{"compound": "TiO2(001) (anatase, hydroxylated, terminal OH at 4.7 nm⁻²)", "system": "Hf atom (bonded to 4 Br, and to 4 O of the surface) of intact adsorbed HfBr4, surface coverage 0.78 nm⁻²", "method": "r2SCAN+rVV10", "remark": "the real surface's full reconstruction is left out", "shortest Hf–Br bond length [Å]": 2.77, "length of the longest hafnium–bromine bond [Å]": 2.87, "distance from Hf to the nearest surface O atom [Å]": 2.08, "d_max(Hf–O) to the surface [Å]": 2.19, "z − z(top heavy atom of the adsorbate-free surface) [Å]": -0.4}
{"compound": "alpha-Al2O3", "space_group": "R-3c", "system": "Ag-on-Al substitution, charge 0, spin 1, about C3 symmetry, nucleus: O with 3 Al at 1.84 to 1.99 Å and 1 Ag at 2.13 Å, 2.13 Å from the atom with the most spin, mean of 3 alike", "method": "DFT-HSE06", "isotropic hyperfine interaction with the oxygen-17 nucleus [MHz]": -29.3, "¹⁷O dipolar hyperfine coupling T (A∥ = a_iso + 2T) [MHz]": -16.4, "quadrupolar coupling constant χ of oxygen-17 [MHz]": 2.79, "asymmetry parameter η": 0.84, "N↑ − N↓ in the atom's Voronoi cell [electrons]": 0.180, "N_s↑ − N_s↓ in the atom's PAW sphere [electrons]": 0.008}
{"compound": "Si(001)–Si2N2O interface", "system": "O atom (bonded to 2 Si at 1.58 to 1.61 Å with an angle of 147°; 3.0 Å from the defect's centre; 2.6 Å into the amorphous Si2N2O from the interface) at a Si dangling bond (backed by two N and one O) with added F (charge 0; 3.2 Å into the amorphous Si2N2O from the interface) in a stack", "method": "r2SCAN ΔSCF on HSE06 geometries", "remark": "atoms' shifts narrowly missed their lab check; one small model of the interface", "O 1s BE shift vs. the same atom without the defect [eV]": -0.19}
{"compound": "CH2C(O)CCHC* + O* → CHC(O)CCHC* + OH* step on the (100) surface of Ir", "method": "r2SCAN+rVV10//rev-vdW-DF2", "remark": "not checked against measurements", "ΔE of reaction with adsorbates at infinite separation [eV]": -0.45}
{"compound": "Si2Cl6* → 2 SiCl3* at the Si-terminated NbSi2(10-12) surface covered beforehand by 3.3 N(CH3)2 per square nanometre", "system": "slab area 1.53 × 10⁻¹⁴ cm² per cell", "method": "r2SCAN+rVV10//rev-vdW-DF2", "remark": "the same calculation in rev-vdW-DF2 missed its lab check on clean surfaces' barriers; the surface itself rearranges; the layer rearranges into a higher form than its reference, and a lower one may exist; the search may have missed a lower arrangement of the layer; a lower path, on which other bonds change too, may exist; the clean surface's value is doubtful; only an estimate, as no saddle converged; it binds differently on the clean surface", "transition-state destabilisation relative to the clean surface, both energies referenced to the gas (positive = less stable) [eV]": 1.51}
{"compound": "bare (111)-oriented aluminum surface", "system": "Cl atom (bonded to Si, and to Al of the surface; one of 2 alike) of intact adsorbed SiHCl3, surface coverage 0.91 nm⁻²", "method": "r2SCAN on r2SCAN+rVV10 geometries", "remark": "partly dissociated, with a bond stretched by over 18%; at best metastable, as a reacted form is lower", "ground-state q_Bader(Cl) [e]": -0.80, "q_Bader(Cl) with the core hole (hole charge included) [e]": -0.13, "adsorbate's uptake of Bader electrons in response to core ionisation (overstates the charge transfer)": 0.42}
{"compound": "freestanding (101)-oriented tetragonal HfO2 (P42/nmc) thin film with a thickness of 6 cation layers", "system": "indexed on a 3.6 × 3.6 × 5.2 Å cell, with 2 H2O taken up on each face, doped with 2 N for O and 1 O vacancy per 45 Å² cell, dopants in the outermost cation layer at the face with the lower vacuum level before doping", "method": "r2SCAN+rVV10", "remark": "not checked against measurements; the doped film is only metastable", "average number of cation neighbors of N": 4, "mean N bond distance [Å]": 2.110, "mean N Bader charge [e]": -1.69, "mean number of cations bound to NH3": 1, "mean bond length of NH3 [Å]": 2.31, "mean Bader charge of NH3 [e]": 0.08}
{"compound": "wurtzite GaN", "space_group": "P63mc", "system": "Fe on Ga's site next to In on Ga's site, charge +1, spin 2, about Cs symmetry, nucleus: N with 1 Fe at 1.94 Å and 3 Ga at 1.98 to 1.99 Å, 1.94 Å from the atom with the most spin", "method": "DFT-HSE06", "nitrogen-14 hyperfine interaction tensor eigenvalue closest to zero [MHz]": 2.90, "¹⁴N HFC principal value A_ii (second largest in magnitude) [MHz]": 5.34, "¹⁴N hyperfine A-tensor eigenvalue with the largest absolute value [MHz]": 7.45, "core polarisation term of the ¹⁴N isotropic HFCC [MHz]": -0.93}